First-principles data

r²SCAN gives an In atom (neighbours O at 2.08, 2.14, 2.19, 2.21 and 2.35 Å; nearest metal Ga at 2.98 Å; 2.35 Å from the defect) at an O vacancy (charge +1; the missing O was bonded to 1 In, 2 Ga and 1 Zn; nearest metals Ga at 1.9 Å, Zn at 2.0 Å, In at 2.3 Å, Ga at 2.5 Å and Ga at 3.1 Å) in amorphous In-Ga-Zn-O (In:Ga:Zn = 1:2:1) (remark: not checked against measurements; a learned potential made the glass; this method's Ga and In couplings were 30 to 70% too small in two measured radicals; the isotropic part lacks core polarization; this form is never the stable one in HSE06) an isotropic ¹¹⁵In hyperfine coupling of 473 MHz, a principal ¹¹⁵In hyperfine value (smallest in size) of 457 MHz, a principal ¹¹⁵In hyperfine value (middle in size) of 458 MHz and a principal ¹¹⁵In hyperfine value (largest in size) of 505 MHz.
harmonic transition-state theory on optB88-vdW//rev-vdW-DF2 predicts that the reaction MoCp(CO)2(NO)* + H* → Mo(CO)2(NO)* + CpH* on Mo(110) (remark: the same calculation in rev-vdW-DF2 missed its lab check on barriers; only an estimate, as no saddle converged) has a log10 of the forward rate constant in s⁻¹ (200 °C, per site at unit coverages) of -22.9, a log10 of the forward rate constant in s⁻¹ (300 °C, per site at unit coverages) of -16.4, a log10 of the forward rate constant in s⁻¹ (400 °C, per site at unit coverages) of -11.8 and a log10 of the backward rate constant in s⁻¹ (300 °C, per site at unit coverages) of -8.2.
transition-state theory with Eckart tunneling on ωB97M-V//ωB97X-D3(BJ) predicts that the vapor-phase conversion of MoO₂Br₂ and SiH₂I₂ into MoO₂BrI and SiH₂BrI by exchange of ligands (remark: not checked against measurements) has a log10 of the rate constant in cm³ molecule⁻¹ s⁻¹ (100 °C, high-pressure limit) of -29.5, a log10 of the rate constant in cm³ molecule⁻¹ s⁻¹ (200 °C, high-pressure limit) of -26.6, a log10 of the rate constant in cm³ molecule⁻¹ s⁻¹ (300 °C, high-pressure limit) of -24.6 and a log10 of the rate constant in cm³ molecule⁻¹ s⁻¹ (400 °C, high-pressure limit) of -23.2.
r²SCAN gives Cl at the coincidence interface of Cu(111) with N-terminated WC-type TaN(0001) (one solute atom per 0.66 nm², matched at 4:3 surface cells, rotated by 30°, TaN strained by -0.6% and -0.6%) (remark: this method missed its lab check; an idealized interface, with no sites tried inside the TaN; the fracture surfaces are metastable; the host has moments that may be an artifact) a Rice-Wang change in the work of separation per solute atom (negative if embrittling) (solute on the TaN fracture surface) of -5.15 eV and a change in the work of separation per area (solute on the TaN fracture surface) of -1.24 J/m².
DLPNO-CCSD(T)/CBS//B3LYP-D4 plus ωB97M-V/SMD solvation gives Si–C bond cleavage by HF in the low-k organosilicate cluster model SiF₃-CH₃ in aqueous solution (2 further explicit waters, etchant at 1 mol/L, associative path) (remark: this method missed its lab check; the change with temperature is unreliable) a log10 of the Eyring rate per bond in s⁻¹ (80 °C, 1 mol/L of etchant) of -11.3.
RPBE//r2SCAN+rVV10 predicts that the etch step H(g) → H (on its neighbour Ge), with the surface's Ge-Ge parted (the first reaction of H• near the Ge-Ge back bond of (*Ge)2(*GeCl)GeCl) on dimer-reconstructed Ge(100)-(2×1) surface with each dimer atom capped by one Cl (1.28 nm² cell) (remark: not checked against measurements) has an adsorption energy before reaction (negative if bound) of 0.08 eV and a reaction energy (from the separated reactants to the product) of -0.92 eV.
PBEsol on r2SCAN+rVV10 geometries predicts that a substrate-free ZrO₂ film 3 cation layers thick, cut parallel to the (211) plane of the antipolar Pbca crystal (indexed on a 10.1 × 5.3 × 5.1 Å cell, bare) (remark: not checked against measurements) has a surface energy (mean of both faces) of 1.20 J/m², an energy relative to the bulk monoclinic (P21/c) phase of 607.1 meV per cation, an energy of the crystal that it was cut from relative to the bulk monoclinic (P21/c) phase of 41.0 meV per cation and a magnitude of the difference between its faces' vacuum levels of 0.00 eV.
r²SCAN predicts that O_i defect in amorphous In-Zn oxide, cation ratio In:Zn = 2:1 (charge 0, as a peroxide ion, with O bonded to In at 2.11 Å, In at 2.23 Å, and O bonded to Zn at 1.97 Å, In at 2.20 Å) (remark: a learned potential made the glass) has a O-O bond length of 1.488 Å, a highest harmonic wavenumber of the defect's atoms, with the host held of 858 cm-1 and a mean Bader charge of that O of -0.70 e.
PBEsol (partly with r2SCAN force constants) + T-matrix and Boltzmann transport gives a Sn_Al center in α-Al₂O₃ (charge -1, no free-carrier scattering, 1e20 defects/cm³) (remark: the same calculation in r2SCAN missed its lab check on dopants that give free carriers; the defect's scattering is probably a little low; may not be converged in the phonon mesh) a lattice thermal conductivity at 300 K (perpendicular to c) of 24.7 W/(m K) and a lattice thermal conductivity at 300 K (along c) of 25.0 W/(m K).
harmonic transition-state theory on RPBE//rev-vdW-DF2 gives the reaction SiC* → C* + Si* on Al-terminated γ-TiAl(110) a log10 of the forward rate constant in s⁻¹ (200 °C) of 4.9, a log10 of the forward rate constant in s⁻¹ (300 °C) of 6.3, a log10 of the forward rate constant in s⁻¹ (400 °C) of 7.2 and a log10 of the backward rate constant in s⁻¹ (300 °C, per site at unit coverages) of 10.9.
HSE06 ΔSCF on r2SCAN+rVV10 geometries predicts that a surface Si atom (bonded to H and 3 Si; 0.2 Å below the adsorbate-free surface's top heavy atom) beside reacted GeH4 (split into GeH3 (on Si) and H (on Si)) on bare Si(100), with buckled dimers (p(2×2)) (coverage 0.85 per nm²) (remark: its lab check passed, but had no case like this; other products may be lower) has a core-level Si 2p3/2 binding energy (from the vacuum level of the adsorbate-free surface, calibrated to one measured line) of 104.19 eV and a core-level Si 2p3/2 binding-energy shift (relative to the substrate's own line) of -0.10 eV.
PBEsol gives the band of the bend of NH bonded to two Si (mixed with the antisymmetric Si-N stretch of NH bonded to two Si; the higher in wavenumber of 2 such; one mode per cell) at the reacting site after the step N-H* + MoCl5 → N-MoCl4* + HCl on β-Si3N4(0001) with 6.0 NH2 and 6.0 NH per nm² (1.5 nm² cell) (remark: such values missed their lab check in r2SCAN+rVV10; the product may have lower forms) a harmonic wavenumber of 1129 cm-1.
r²SCAN predicts that zinc blende AlN with Ca on 12.5% of the cation sites and Ge on 12.5% of the cation sites (stress-free, one quasi-random Al36Ca6Ge6N48 cell) (remark: not checked against measurements) has an energy relative to the wurtzite phase of 31.8 meV per formula unit.
RPBE//rev-vdW-DF2 predicts that the fragmentation of adsorbed Al(C₂H₅)₂(CH₃) into Al(C₂H₅)(CH₃) and C₂H₅ adspecies on Al-terminated Al₃Ta(110) (remark: this method puts whole depositions too far uphill) has a reaction energy (each species adsorbed separately) of -0.12 eV.
r2SCAN+rVV10//rev-vdW-DF2 gives AlCl on Rh(211) (1.07 nm² cell) (remark: not checked against measurements; the slab's lower magnetic state isn't used) a mean adsorption energy per adsorbate (negative if bound) (0.9 per nm²) of -4.69 eV, a mean adsorption energy per adsorbate (negative if bound) (2.8 per nm²) of -4.69 eV, a mean adsorption energy per adsorbate (negative if bound) (4.7 per nm²) of -4.59 eV, a mean adsorption energy per adsorbate (negative if bound) (7.5 per nm²) of -4.44 eV, a mean adsorption energy per adsorbate (negative if bound) (9.4 per nm²) of -4.32 eV and a mean adsorption energy per adsorbate (negative if bound) (11.2 per nm²) of -4.04 eV.
r²SCAN gives an In atom (bonded to 6 O; to 5 O without the defect; 3.63 Å from the defect) at an O vacancy (charge 0; the missing O was bonded to 1 In, 2 Ga and 1 Zn; nearest metals Ga at 1.7 Å, Zn at 1.8 Å, In at 2.4 Å, Ga at 2.5 Å and Ga at 3.4 Å) in underdense amorphous InGaZnO₄ of density 5.53 g/cm³ (remark: such values missed their lab check, which had only other elements; a learned potential made the glass) a quadrupole coupling C_Q of ¹¹⁵In of 192 MHz and a field-gradient asymmetry η of 0.73.
r2SCAN + Boltzmann transport with a constant mean free path predicts that Zr₅ZnSb₃ [P6₃/mcm] (r2SCAN structure) (remark: not checked against measurements) has a transverse orbital magnetoresistance Δρ/ρ (averaged over three axes, with field times mean free path at 100 T nm) of 4.1 %, a transverse orbital magnetoresistance Δρ/ρ (averaged over three axes, with field times mean free path at 1000 T nm) of 57 %, a longitudinal orbital magnetoresistance Δρ/ρ (averaged over three axes, with field times mean free path at 100 T nm) of 1.9 % and a longitudinal orbital magnetoresistance Δρ/ρ (averaged over three axes, with field times mean free path at 1000 T nm) of 21 %.
ωB97X-D3(BJ) gives gaseous SiMe2(OSiH3)⁺ (singlet, cation of: dimethyl(siloxo)silicon) a zero-point energy of 2.840 eV.
transition-state theory on rev-vdW-DF2//r2SCAN+rVV10 predicts that the reaction HfCpCl3 → Hf(C5H5)Cl2* + Cl* (HfCpCl3 = trichloro(cyclopentadienyl)hafnium) at a full inhibitor layer of acetylacetone (enol) (bound by Hacac → C5H7O2* + ½ H2; 2.7 per nm²), less one molecule per cell, on Cu(111) (clean surface) (1.48 nm² cell, gas at 10 Pa) (remark: not checked against measurements; the inhibitors move aside, over an unknown barrier; the product can fall back, so it assumes a further step that takes 1 s; with estimated vibrations) has a log10 of the net rate per site in s⁻¹, ignoring competing reactions (150 °C) of -6.0, a log10 of the net rate per site in s⁻¹, ignoring competing reactions (250 °C) of -7.5 and a log10 of the net rate per site in s⁻¹, ignoring competing reactions (350 °C) of -8.5.
ωB97M-V//ωB97X-D3(BJ) predicts that the gas-phase dissociative electron attachment e⁻ + ZrO2 → ZrO⁻ + O (remark: not checked against measurements) has a thermochemical threshold energy at 0 K of 5.27 eV.
BEEF-vdW on rev-vdW-DF2 geometries predicts that an ordered monolayer of the sulfonic acid C12H26O3S (R-SO3H → RSO3* + ½ H2, R = dodecyl) on adsorbate-free W(110) surface (4.72 molecules per nm², 1 per cell) (remark: this kind of calculation missed its lab check; such changes were mostly too negative) has a change in work function on coating of -3.34 eV.
PBE0-D3(BJ)/SMD//B3LYP-D4 predicts that the aqueous cleavage of the Ge-Ge bond of GeF3-GeH3 (a cluster model of germanium) by water (3 further explicit waters, in pure water, associative path) (remark: this method missed its lab check; no saddle was found, so a constrained structure stands in for it) has a Gibbs energy of the first transition state relative to the separated reactants (Ge-O forms, 25 °C) of 27.8 kJ/mol.
r²SCAN predicts that substitutional Sn on Si sites at the Σ11 (113)[11̄0] symmetric tilt grain boundary of fluorite-type CoSi₂ (one solute atom per 0.94 nm²) (remark: not checked against measurements) has a segregation energy from a substitutional site in bulk CoSi2 (negative if bound) (most stable site) of -0.94 eV.
transition-state theory on r2SCAN-D4//PBE0-D3(BJ) gives the gas-phase reaction SnMe4 + NH3 → SnMe3(NH2) + CH4 (remark: not checked against measurements; the barrier from the reactants' complex may be much higher) a log10 of the rate per molecule in s⁻¹ under 100 Pa of the co-reactant (200 °C) of -13.8, a log10 of the rate per molecule in s⁻¹ under 100 Pa of the co-reactant (300 °C) of -10.8 and a log10 of the rate per molecule in s⁻¹ under 100 Pa of the co-reactant (400 °C) of -8.6.
RPBE//rev-vdW-DF2 gives the reaction SiH3Cl* → SiH3* + Cl* on Si-terminated C54-TiSi2(111) precovered with 10.3 Cl per nm² (1.36 nm² cell) (remark: the layer has a lower arrangement that the search missed; the barrier may be too high, as the path starts above the reactants' lowest state; the surface itself rearranges; counts from the reactant's rearranged layer; the top may be too high, as its layer is in a higher form than the reactant's; may include a further rebuilding of the surface; the clean surface's value is doubtful) an energy of the transition state less that on the clean surface, both relative to the gas of 2.80 eV.
r2SCAN+rVV10 gives one CO molecule in amorphous Si₄O₅N₂ network (at one cell's lowest site, centred 2.86 Å from the nearest atom of the undisturbed glass, closest contact C to O 2.70 Å, at rest) (remark: a learned potential made the glass; for the intact gas, which may also react with the glass) a harmonic wavenumber of the guest with the glass held still (highest mode) of 2160 cm-1, a harmonic wavenumber of the guest with the glass held still (2nd highest mode) of 250 cm-1, a harmonic wavenumber of the guest with the glass held still (3rd highest mode) of 160 cm-1, a harmonic wavenumber of the guest with the glass held still (4th highest mode) of 150 cm-1, a harmonic wavenumber of the guest with the glass held still (5th highest mode) of 110 cm-1 and a harmonic wavenumber of the guest with the glass held still (6th highest mode) of 70 cm-1.
transition-state theory on r2SCAN+rVV10 (no better than guessing on published processes) gives the initial uptake of MoCl5 after the inhibitor (dimethylamino)trimethylsilane (100 Pa; a layer with a one-molecule gap in each cell wherever it stays, which leaves dried SiO2 with none) on bare Mo(110) versus dried amorphous SiO2, with strained, exposed Si and 1.4 free OH per nm² (precursor at 10 Pa) (remark: this method missed its lab check on sticking probabilities; first steps on ideal surfaces, not a film's selectivity; one patch of a glass that a learned potential made; the slab has a lower form; this approach missed its lab check on selectivity; uptake on Mo(110) may be too high; uptake on dried SiO2 may be too high) a log10 of the uptake rate on Mo(110) over that on dried SiO2 (250 °C) of 0.0, a log10 of the uptake rate on Mo(110) over that on dried SiO2 (400 °C) of 0.0 and a log10 of the uptake rate on Mo(110) over that on dried SiO2 (550 °C) of 0.0.
ωB97M-V//ωB97X-D3(BJ) gives gas-phase fragmentation of the MgH(OH)⁻ anion to Mg(OH)⁻ and atomic hydrogen (remark: not checked against measurements) a dissociation energy at 0 K of 1.94 eV.
harmonic transition-state theory on RPBE//rev-vdW-DF2 predicts that Al–Cl bond cleavage in Al(N(CH₃)₂)Cl* to give Al(N(CH₃)₂)* and Cl* on Al-terminated RuAl(100) has a log10 of the forward rate constant in s⁻¹ (200 °C) of 7.2, a log10 of the forward rate constant in s⁻¹ (300 °C) of 8.1, a log10 of the forward rate constant in s⁻¹ (400 °C) of 8.8 and a log10 of the backward rate constant in s⁻¹ (300 °C, per site at unit coverages) of 8.7.
r2SCAN+rVV10 gives a Cl atom (in ClMoO2; bonded to Mo) of the adsorbed product of the step O-H* + MoO2Cl2 → O-MoO2Cl* + HCl on AlN(101̄0) surface with every topmost Al capped by one OH and every topmost N by one H (coverage 1.08 per nm²) (remark: the surface is metastable, as it has a lower form; the product may have lower forms) a bond length Cl-Mo of 2.30 Å and a height above the adsorbate-free surface's top heavy atom of 2.9 Å.
transition-state theory on ωB97M-V//PBE0-D3(BJ) with Lindemann falloff gives the gas-phase reaction Ta((CH3)3CN)(N(CH3)2)3 → TaH((CH3)3CN)(N(CH3)2)2 + CH3NCH2 (remark: this method missed its lab check on main-group rates) a log10 of the rate constant in s⁻¹ (300 °C, in 100 Pa of N2) of -3.9.
transition-state theory with Eckart tunneling on r2SCAN-D4//ωB97X-D3(BJ) gives the gas-phase reaction RuCp2 + Si(NH2)4 → Ru(NHSi(NH2)3)Cp + CpH (second reactant: a molecular model of an amino group; surface modeled: silicon nitride) (remark: not checked against measurements; another of the model's groups binds in the highest saddle, which may lie too low) a log10 of the rate constant in cm³ molecule⁻¹ s⁻¹ (100 °C, high-pressure limit) of -38.4, a log10 of the rate constant in cm³ molecule⁻¹ s⁻¹ (200 °C, high-pressure limit) of -33.4, a log10 of the rate constant in cm³ molecule⁻¹ s⁻¹ (300 °C, high-pressure limit) of -30.1 and a log10 of the rate constant in cm³ molecule⁻¹ s⁻¹ (400 °C, high-pressure limit) of -27.8.